PBE predicts that the (11-20) face of GaInSb2 in P3m1 (thickness t = 4.5 Å) has an avg. NN distance rNN of 2.691 Å, a geometric slab thickness excluding atomic radii of 3.058 Å and a closest atom–atom distance of 2.646 Å.
PBEsol gives a (001)-cut slab of cobalt aluminide (CoAl) (thickness ≈ 12 Å, indices referred to the ordered cell, Si substituted for the outermost Al) an avg. NN distance rNN of 2.396 Å, a distance between the outermost atomic planes of 9.890 Å and a nearest-neighbor distance between a substituted site and the rest of the film of 2.320 Å.
PBEsol predicts that the (11-20) surface of InAl2N2As in P3m1 (8.7 Å film) has an avg. NN distance rNN of 2.004 Å, a geometric slab thickness excluding atomic radii of 8.360 Å and a closest atom–atom distance of 1.824 Å.
PBE+D3(BJ) predicts that an isolated sheet of ZnSiS3 in R3m (2 ML) has an avg. NN distance rNN of 2.305 Å, a distance between the outermost atomic planes of 14.92 Å and an average spacing between adjacent layers of 8.938 Å.
PBE+D3(BJ) gives an isolated sheet of In2TeSe in R3m (1L nanosheet) an avg. NN distance rNN of 2.755 Å, a distance between the outermost atomic planes of 5.492 Å and a lattice parameter a of 4.173 Å.
PBE gives the (10-10) face of Ni2Pd in P-3m1 (thickness t = 4.6 Å) an avg. NN distance rNN of 2.429 Å, a geometric slab thickness excluding atomic radii of 3.252 Å and a closest atom–atom distance of 2.366 Å.
r2SCAN+D3(BJ) predicts that a sheet of GaS in P-6m2 (1 layer) has an avg. NN distance rNN of 2.327 Å, a distance between the outermost atomic planes of 4.588 Å and a lattice parameter a of 3.575 Å.
PBE predicts that the (11-20) face of TiZrCS in R3m (thickness t = 10.0 Å) has an avg. NN distance rNN of 2.240 Å, a geometric slab thickness excluding atomic radii of 8.876 Å and a closest atom–atom distance of 2.067 Å.
PBEsol gives the (101) face of NiZr2 in I4/mcm (thickness t = 10.0 Å) an avg. NN distance rNN of 2.605 Å, a geometric slab thickness excluding atomic radii of 8.555 Å and a closest atom–atom distance of 2.521 Å.
PBE+D3(BJ) gives an isolated sheet of SnGeSe4 in P2/m (2 ML) an avg. NN distance rNN of 2.613 Å, a distance between the outermost atomic planes of 9.102 Å and an average spacing between adjacent layers of 5.953 Å.
r²SCAN gives the (001) surface of ThGe2 in Cmcm (4.0 Å film) an avg. NN distance rNN of 2.676 Å, a geometric slab thickness excluding atomic radii of 2.355 Å and a closest atom–atom distance of 2.461 Å.
PBE+D3(BJ) gives an isolated sheet of Zr2Se3S3 in Pm (2 ML) an avg. NN distance rNN of 2.420 Å, a distance between the outermost atomic planes of 15.31 Å and an average spacing between adjacent layers of 9.040 Å.
PBEsol predicts that the (11-20) surface of Nb2CN in P-6m2 (4.5 Å film) has an avg. NN distance rNN of 2.096 Å, a geometric slab thickness excluding atomic radii of 2.773 Å and a closest atom–atom distance of 2.042 Å.
PBE gives the (100) face of orthorhombic copper germanium selenide in Imm2 (thickness t = 6.1 Å) an avg. NN distance rNN of 2.379 Å, a geometric slab thickness excluding atomic radii of 4.511 Å and a closest atom–atom distance of 2.358 Å.
r²SCAN predicts that the (101) face of zinc thiogallate (ZnGa2S4) in I-42m (thickness t = 9.3 Å) has an avg. NN distance rNN of 2.221 Å and a geometric slab thickness excluding atomic radii of 8.475 Å.
PBE predicts that the (11-20) face of Cd5SeTe4 in R3m (thickness t = 4.6 Å) has an avg. NN distance rNN of 2.731 Å, a geometric slab thickness excluding atomic radii of 2.917 Å and a closest atom–atom distance of 2.604 Å.
PBEsol gives a (101)-cut slab of NiMo (~11 Å thick ({111} of the parent cubic lattice), outermost Ni replaced by Co) an avg. NN distance rNN of 2.543 Å, a distance between the outermost atomic planes of 8.455 Å and a nearest-neighbor distance between a substituted site and the rest of the film of 2.488 Å.
PBE predicts that the (001) face of NbPS in Immm (thickness t = 12.0 Å) has an avg. NN distance rNN of 2.464 Å, a geometric slab thickness excluding atomic radii of 10.77 Å and a closest atom–atom distance of 2.270 Å.
PBEsol predicts that the (110) face of zinc selenide (ZnSe) (thickness t = 10.0 Å) has an avg. NN distance rNN of 2.404 Å, a geometric slab thickness excluding atomic radii of 8.308 Å and a closest atom–atom distance of 2.378 Å.
r²SCAN predicts that the (010) face of Cd4BeSe2Te3 in Cm (thickness t = 4.3 Å) has an avg. NN distance rNN of 2.500 Å, a geometric slab thickness excluding atomic radii of 3.336 Å and a closest atom–atom distance of 2.154 Å.
PBEsol gives the (11-20) face of SnCuCo in P63/mmc (thickness t = 8.5 Å) an avg. NN distance rNN of 2.535 Å, a geometric slab thickness excluding atomic radii of 7.168 Å and a closest atom–atom distance of 2.453 Å.
rVV10 gives an isolated sheet of Ge2SSe in Pmc21 (2 ML) an avg. NN distance rNN of 2.509 Å, a distance between the outermost atomic planes of 8.139 Å and an average spacing between adjacent layers of 5.511 Å.
PBEsol predicts that the (11-20) face of Mg2SSe in R-3m (thickness t = 5.6 Å) has an avg. NN distance rNN of 2.577 Å, a geometric slab thickness excluding atomic radii of 3.957 Å and a closest atom–atom distance of 2.510 Å.
r2SCAN+D3(BJ) predicts that an isolated sheet of GaIn5Se6 in Cm (1L nanosheet) has an avg. NN distance rNN of 2.594 Å, a distance between the outermost atomic planes of 5.423 Å, a lattice parameter a of 3.967 Å and a length of lattice vector b of 20.64 Å.